alpha-aluminum oxide, gallium at the aluminum position adjacent to the oxygen self-interstitial, charge -1, spin 1/2, about C1 symmetry, nucleus: O with 3 Al at 1.85 to 1.98 Å and 1 O at 1.86 Å, part of the defect and with the most spin by r²SCAN on HSE06 geometries (remark: this charge is never the stable one; in a test radical the isotropic part was over 25% off the all-electron value) -> isotropic ¹⁷O hyperfine coupling a -84.5 MHz, axial ¹⁷O hyperfine coupling b (A∥ = a + 2b) -85.2 MHz
monoclinic ZrO2 (P21/c), Si on Zr's site next to Ta on Zr's site, charge 0, spin 1/2, about C1 symmetry, nucleus: O with 3 Zr at 2.07 to 2.17 Å, 2.8 Å from the atom with the most spin by DFT-HSE06 (remark: this charge is never the stable one) -> isotropic ¹⁷O hyperfine coupling a -26.9 MHz, axial ¹⁷O hyperfine coupling b (A∥ = a + 2b) -2.70 MHz, quadrupole coupling eQVzz/h of ¹⁷O -0.85 MHz, field-gradient asymmetry η 0.06, net spin on the atom (in its Voronoi cell) 0.034 electrons, net s spin on the atom (in its PAW sphere) 0.003 electrons